C2 Gd1 Ni1 (space group Amm2, no. 38) was studied in r²SCAN, where its largest atomic moment equals 6.99 μB, its magnetisation equals 0.00 T, its size of the spin polarisation at Fermi level equals 0.00 % and its lead of parallel spins over the best other order equals -7 meV per magnetic atom.